Simulation summary

C in Al17Ga29B2N48 at −0.85% strain by HSE (32% exact exchange) with Kumagai-Oba charge correction → energy depth of the (+/−) defect level 0.282 eV, U parameter of the defect centre -0.237 eV
tetragonal actinium rhodium germanide AcRh2Ge2(0 0 1) (I4/mmm) by DFT (r2SCAN) → work function Φ 1.8 eV
orthorhombic calcium yttrium silicide CaYSi2 (Pmn21) by DFT (r2SCAN) → mean atomic volume 23 Å³/atom
SrSmThAl6H (P3m1) by DFT (r2SCAN) (remark: 4f moments left out) → magnetic moment 0.0 Bohr magnetons per atom
trigonal thallium lead chloride Tl2Pb3Cl12 (P-3) by r²SCAN+rVV10 → mean atomic volume 28 Å³/atom
orthorhombic barium rhodium boride BaRh2B2 (Fddd) by DFT (r2SCAN) → crystal density 7.57 g/cm^3, energy above the convex hull of competing phases 45 meV/atom, cohesion energy 5.57 eV per atom, DOS at the Fermi level 0.24 per eV per atom
trigonal K2BaPo2 (P-3m1) by r²SCAN+rVV10 → formation energy -1.3 eV per atom
Na2ThF6 (P321) by DFT (r2SCAN) → mean atomic volume 13 Å³/atom